{"formula": "LaScSn6", "sg": "P4/mmm", "case": "neutral La vacancy, 32-atom cell", "xc": "SG4", "electronic density of states near the Fermi level (within about 0.4 eV) [states/eV per atom]": 0.538}
{"formula": "Ca2Zn3In", "sg": "Cm", "xc": "DFT-HSE06", "electronic density of states near the Fermi level (within about 0.4 eV) [states/eV per atom]": 0.389}